PET-OMat-S (machine-learned potential) gives hexagonal La2O3 (No. 164) an average lattice thermal conductivity at 300 K of 2.754 W/m·K, an in-plane (⊥ c) lattice thermal conductivity at 300 K of 2.819 W/m·K, a lattice thermal conductivity in the c direction at 300 K of 2.626 W/m·K and a Tr(κL)/3 at 300 K with zero isotopic mass variance of 2.755 W/m·K.
DFT-PBEsol predicts that PbMgSe2 (No. 166) has a ρ of 6.642 g/cm^3, an average nearest-neighbor distance of 2.837 Å, a unit-cell edge length a of 4.075 Å, a lattice parameter c of 20.32 Å and an average nearest-neighbor distance at the 6-coordinate Mg site of 2.770 Å.
Experimentally, ZnO (zincite, P63mc) has a formation enthalpy of -348.3 kJ/mol (298 K). DFT-PBE gives zinc-blende ZnO an enthalpy of formation of -1.41 eV atom⁻¹.
DFT-PBEsol predicts that B2 ScRu has a Poisson's ratio (Voigt–Reuss–Hill average) of 0.335, an isotropic aggregate VP of 5.542 km s⁻¹, a polycrystalline transverse sound velocity of 2.761 km s⁻¹ and a Debye temperature ΘD from the average sound velocity of 366.7 K.
PET-OMAD-S (machine-learned potential) predicts that SrMg2Sb2 (No. 12) has a Debye temperature ΘD from the average sound velocity of 260.2 K.
DFT-PBEsol predicts that ScAl2N3 (No. 119) (-0.5% strain applied along the [110] axis) has a bulk modulus B of 180 GPa.
In the lab, Zn (P63/mmc) shows a plasma energy of 10.01 eV and a plasma energy of 10 eV. DFT-r2SCAN predicts that hexagonal close-packed Zn has an average electron speed at the Fermi level of 14.33 10⁵ m/s, a polarization-averaged intraband plasma energy of 9.194 eV, an ab-plane unscreened plasma frequency of 8.139 eV, an intraband plasma frequency ωp (E ∥ c) of 11.01 eV, an orientation-averaged ρλ product of 9.545 10⁻¹⁶ Ω m² and a ρλ figure of merit for basal-plane transport of 11.62 10⁻¹⁶ Ω m².
DFT-PBEsol predicts that fluorite-type BaCl2 has a mh* (harmonic average over directions) of 1.118 m_0.